[LAK on r2SCAN geometries] amorphous In-Ga-Zn oxide (In:Ga:Zn = 2:1:3), 24 In atoms, defect-free, quenched sample 6 (remark: such values missed their lab check, which had only other elements; a learned potential made the glass): mean absolute ¹¹⁵In NQCC (C_Q) over all In nuclei = 203 MHz, magnitude of the ¹¹⁵In quadrupole coupling constant C_Q averaged over the 7 atoms with 5 O nearest neighbors = 221 MHz, magnitude of the ¹¹⁵In quadrupole coupling constant C_Q averaged over the 16 atoms with 6 O nearest neighbors = 186 MHz
[LAK on r2SCAN geometries] amorphous In-Ga-Zn oxide (In:Ga:Zn = 1:3:6), 7 In atoms, defect-free, quenched sample 6 (remark: such values missed their lab check, which had only other elements; a learned potential made the glass): mean absolute ¹¹⁵In NQCC (C_Q) over all In nuclei = 177 MHz, magnitude of the ¹¹⁵In quadrupole coupling constant C_Q averaged over the 4 atoms with 5 O nearest neighbors = 192 MHz, magnitude of the ¹¹⁵In quadrupole coupling constant C_Q averaged over the 3 atoms with 6 O nearest neighbors = 156 MHz